Computed values

Q: What does HISS give for PtAuGa2 (P-3m1)?
A: The average DOS within approximately ±0.4 eV of the Fermi level is 0.289 states/eV per atom.

Task: estimate the HSE12 result for the (10-11) surface of Co2Al3 (R-3m) (9.4 Å film).
Answer: average DOS within approximately ±0.2 eV of the Fermi level 0.178 states/eV per atom, degree of spin polarisation around E_F 23.60 % and largest on-site spin moment 1.884 μB

Q: What does HSE06 give for Rb3BiS4 (I-43m)?
A: The calculated band gap is 2.5 eV.

Task: estimate the MS-PBEl result for the Si_Ga defect (9-fold site) in LaPt6Ga4 (P-6m2) (1-in-12 replacement).
Answer: average DOS within approximately ±0.4 eV of the Fermi level 0.410 states/eV per atom